We ran r2SCAN+U on SrNi7Al16O32 [C2] and found that its shear elastic modulus is 63 GPa and its elastic modulus (E) is 171 GPa.

When Ba2SrI6 [P-62m] is calculated with r2SCAN+rVV10, the self-trapped hole level depth is 1.41 eV and the self-trapped hole (STH) binding energy is 0.46 eV.

When Sr4IrZn3 [Pmm2] is calculated with PBEsol, the E<sub>f</sub> is -0.2 eV per atom.

We ran r2SCAN+rVV10 on TaTeCl<sub>9</sub> [C2/c] and found that its shear elastic modulus is 5 GPa and its elastic modulus (E) is 14 GPa.

When V<sub>4</sub>P<sub>3</sub> [Cmcm] is calculated with r2SCAN, the net spin moment is 0.0 μB/atom.

When FeBi<sub>2</sub>O<sub>6</sub> [P4<sub>2</sub>/mnm] is calculated with r2SCAN, the volume is 13 Å³/atom.

We ran r2SCAN on NiCoU [Imma] and found that its average energy of a set of vacancies is 1.47 eV.

When Ta<sub>2</sub>Si<sub>2</sub>O<sub>7</sub> [Cmc2<sub>1</sub>] is calculated with HSE06, the E<sub>f</sub> is -2.2 eV per atom.

When RhRu<sub>63</sub> [Fmm2] is calculated with r2SCAN, the compression modulus is 339 GPa.

When Ca7Ni12VO32 [P1] is calculated with r2SCAN+U, the compression modulus is 136 GPa.

When HoK<sub>2</sub>F<sub>5</sub> [Pnma] is calculated with the free ion's multiplets, the 300 K effective moment of the f-block ion in the free-ion limit is 10.5 Bohr magnetons.

When Sr3Pd4Sb4 [Immm] is calculated with r2SCAN, the ρ is 7.44 g/cm³, the E<sub>compound</sub> − E<sub>competing</sub> phases is 44 meV per atom, the cohesion energy is 3.79 eV per atom and the DOS at E<sub>F</sub> is 0.45 per eV per atom.